DFT results

| formula | space group | case | method | volume per atom [Å^3/atom] |
|---|---|---|---|---|
| Cd2HgIn3Sb3S3 | Cm | - | DFT (PBEsol) | 29.9 |
| Sc2PBi | P63/mmc | at 0.5 GPa | hybrid DFT (HSE06) | 22.4 |
| NbMoCo2 | Cmmm | - | DFT (r2SCAN) | 13.2 |
| KAlS2 | C2 | - | DFT (r2SCAN) | 30.3 |
| Nb6MoRh | Cmmm | - | hybrid DFT (HSE06) | 16.8 |
| Na2In3Br2Cl3 | Cm | - | DFT (r2SCAN) | 29.7 |
| Mg5ZnS2Se2Te2 | P1 | - | PET-MAD-S 1.6 (machine-learned potential) | 26.5 |
| ZrNbAl4 | F-43m | - | DFT-LDA | 16.1 |